Calculated properties

At the DFT (LDA) level, SnMoSe₄ (space group P2₁/m) ([010]–[100] shear strain: +4.5%) shows an average DOS within approximately ±0.4 eV of the Fermi level of 0.380 states/eV per atom, a ΔE vs. the undeformed cell of 6.078 meV atom⁻¹ and a shear stress component of 1.901 GPa. At the DFT (LDA) level, Mg2HgIn2Bi (space group Pm) shows an average DOS within approximately ±0.4 eV of the Fermi level of 0.389 states/eV per atom. According to DFT-PBE, RbC8 (space group Fddd) (+2.4% uniaxial strain along [010]) (remark: doubtful) has an average DOS within approximately ±0.4 eV of the Fermi level of 0.190 states/eV per atom and a ΔE vs. the undeformed cell of 11.71 meV atom⁻¹. According to DFT-PBE, TaWSe₄ (space group P-3m1) has an average DOS within approximately ±0.4 eV of the Fermi level of 0.342 states/eV per atom. At the DFT-PBE level, FeMnPtNi (space group Pmmm) (biaxially strained by +1% in the (001) plane) shows an average DOS within approximately ±0.4 eV of the Fermi level of 0.797 states/eV per atom and a largest single-site spin moment (m_max) of 3.552 μB. At the DFT (LDA) level, VSTe (space group P3m1) shows an average DOS within approximately ±0.4 eV of the Fermi level of 0.857 states/eV per atom, a spin polarization around the Fermi energy of 37.46 % and a largest single-site spin moment (m_max) of 1.157 μB. According to DFT-PBE, HfZr₂CN₂ (space group C2) (+1.2% strain applied along the [010] axis) has an average DOS within approximately ±0.4 eV of the Fermi level of 0.274 states/eV per atom, a ΔE vs. the undeformed cell of 2.026 meV atom⁻¹ and a uniaxial normal stress (compression negative) of 4.455 GPa. At the PW91 level, Si6Ge5Sn (space group P3m1) shows an average DOS within approximately ±0.4 eV of the Fermi level of 0.075 states/eV per atom. At the DFT-PBE level, TaTi₂C₃ (space group P-6m2) shows an average DOS within approximately ±0.4 eV of the Fermi level of 0.265 states/eV per atom. At the DFT-PBE level, CrFeNi₂ (space group Pmmm) (biaxially strained by +0.8% in the (001) plane) shows an average DOS within approximately ±0.4 eV of the Fermi level of 1.058 states/eV per atom, a largest single-site spin moment (m_max) of 2.551 μB, a ΔE vs. the undeformed cell of 1.582 meV atom⁻¹ and an average in-plane stress (tensile positive) of 3.143 GPa. According to DFT-PBEsol, TaMoB4 (space group P-6m2) has an average DOS within approximately ±0.4 eV of the Fermi level of 0.245 states/eV per atom. According to DFT-PBEsol, HfNi₆Ge₃Si₃ (space group P-6m2) (biaxially strained by -2.25% in the (0001) plane) has an average DOS within approximately ±0.4 eV of the Fermi level of 0.577 states/eV per atom, a ΔE vs. the undeformed cell of 15.17 meV atom⁻¹ and an average in-plane stress (tensile positive) of -8.490 GPa.